DFT results

Within GAM, orthorhombic Fe6CrMo2Mn3 intermetallic (Immm) (remark: doubtful: it includes the strain energy of another functional's geometry) is found to have a formation energy of 0.30 eV per atom.

Within optPBE-vdW, the (311) facet of CaF2-type NiSi2 (slab thickness = 9.8 Å) is found to have a density of states within about 0.2 eV of the Fermi level of 0.292 states/eV per atom.

The point defect Bi_Po in cubic YPo (Fm-3m) (25% Bi substitution) was studied in DFT (r2SCAN), where its lattice constant a equals 6.332 Å, its mean distance from the doped site to its 6 nearest neighbours equals 3.166 Å and its change in volume per atom equals -0.205 %.

The (10-10) facet of hexagonal Ti3Ir2In3 intermetallic (P-62m) (slab thickness = 6.3 Å) was studied in DFT (r2SCAN), where its surface energy equals 1.94 J/m².